First-principles data

* AlO4Ta(010) surface (space group Pbcn, #60): DFT-r2SCAN E_surf 1.40 J m-2
* MnSc2HfSe6 (space group R3): r2SCAN+rVV10 E_form -1.63 eV/atom